Simulation summary

PBEsol+D3 gives C7H6Cl4N2O2 [Cc] (at 8 GPa) a calculated smallest direct gap of 2.627 eV.
GGA-PBEsol predicts that Y4Ag3Hg [P4/mmm] has an average DOS within approximately ±0.2 eV of the Fermi level of 0.762 states/eV per atom.
HSE predicts that magnesium indium selenide [I-4] has a formation energy of -0.89 eV/atom.
HSE predicts that wolframite-type NiMoO4 [P2/c] (at 20 GPa) has a volume per atom of 9.6 Å³/atom.
LDA predicts that NiPtSi2 [Pmn21] (remark: doubtful: it includes the strain energy of another functional's geometry) has a formation energy of -0.63 eV/atom.
r2SCAN+D3(BJ) gives C16H4F6P2Se2 [P-1] a volume per atom of 12.7 Å³/atom.
GGA-PBEsol predicts that Mn2Fe2Ni3 [R3m] (at 10 GPa) has a volume per atom of 9.9 Å³/atom.
MACE-MPA-0 (machine-learned potential) gives Rb2K2Zn2SnSi [Amm2] (remark: without LO-TO splitting) a maximum zone-center phonon frequency (no LO-TO splitting) of 306 cm-1.
PET-MAD-S 1.6 (machine-learned potential) predicts that Sr3Cd2P4 [C2/m] has a bulk elastic modulus of 51 GPa.
r²SCAN gives LiVSe2 [R3m] (+0.75% biaxial strain in the (0001) plane) an effective mass of electrons of 1.01 m_0.
r2SCAN+rVV10+SOC gives C2Cl3N [P21/c] (at 1.5 GPa) a harmonic mean of the directional hole effective masses of 2.677 m_0.
r²SCAN predicts that HfCr2N [Immm] has a volumetric mass density of 9.124 g/cm3, a mean NN distance of 2.014 Å, a lattice parameter a of 4.255 Å, a unit cell dimension b of 5.896 Å and a lattice parameter c of 8.604 Å.